Compound, Space group, experimental value, Theory, Result
palladium dichloride, P6/m, -, GGA-PBE, magnetization M 0.00 μB/atom
AlB3O6, C2, -, AFQMC on cohesion (with the RPA's size correction), AFQMC cohesive energy 6.55 eV per atom; fraction of the cohesive energy due to electron correlation 27 %
SnBrCl, Amm2, -, HSE, computed band gap Eg 3.39 eV
B8Se12S3I6, P63/m, -, HSE, computed band gap Eg 2.08 eV
LiSc4Sn3, P-6c2, -, GGA-PBE, mass density 4.90 g/cm^3; cohesive energy per atom 4.03 eV per atom; D(EF) 0.67 per eV per atom
Ba2CaAl3Si3, P-6m2, -, r²SCAN, cell volume per atom 25.8 Å3/atom
NaThO(BO3), P-6m2, -, r²SCAN, mass density 5.56 g/cm^3; energy relative to competing phases 111 meV per atom; cohesive energy per atom 6.59 eV per atom
Cs4Rb2Np2O9, R-3m, -, r²SCAN, formation energy per atom -2.35 eV per atom
Ti6Os2Zn, Fmmm, -, r²SCAN+rVV10, magnetization M 0.00 μB/atom
LaAuPb, P6_3mc, -, r²SCAN, cell volume per atom 27.3 Å3/atom
Hf4Nb5B2C8, R-3m, -, r²SCAN, magnetization M 0.00 μB/atom
LaIr2GaSn, P4/nmm, -, r²SCAN, cell volume per atom 20.3 Å3/atom
Mo4NiSiB2, I4/mcm, -, GGA-PBE, magnetization M 0.00 μB/atom
Pd6Tl2B, Fm-3m, -, r²SCAN, cell volume per atom 15.7 Å3/atom
spodumene (LiAlSi2O6), -, -, GGA-PBE, magnetization M 0.00 μB/atom
pyrite-type iridium ditelluride, -, IrTe2 (P-3m1): density 10.3 g/cm³ (X-ray density), r²SCAN+rVV10, mass density 10.94 g/cm^3; energy relative to competing phases 79 meV per atom; cohesive energy per atom 4.46 eV per atom; D(EF) 0.76 per eV per atom